AuCsS2 (P4/mbm) / r2SCAN+D4 / calculated energy gap: 1.31 eV
Bi2Ag2Sr2Se3S3 (P-1), 2 + 2 superlattice / PBEsol0 (remark: doubtful: differences from other cells or methods may come from unequal k-meshes, smearings or other settings) / calculated energy gap: 2.48 eV
GeSeS (P21/c), 2 + 2 superlattice / HSE06+D3 / calculated energy gap: 2.74 eV
Ni2TeSe3S3 (P-31m), 2 + 2 superlattice / DFT (PBEsol) / calculated energy gap: 0.00 eV